Simulation summary

monoclinic HfO2 (#14), substitutional mercury on the hafnium site, N↑ − N↓ equivalent to 1 μB at q = -3 and 0 μB at q = -4, higher-lying local minimum at q = -3 by DFT (r2SCAN) (remark: one charge is never the lowest (negative U); it has rearranged away from the named sites; the host also self-traps holes; such barriers missed their lab check, and real ones can be far lower) => classical hole trapping barrier from configuration-coordinate potential energy curves, defect charge -4 before capture 1.21 eV, Marcus-theory energy barrier to hole capture, initial charge -4 0.55 eV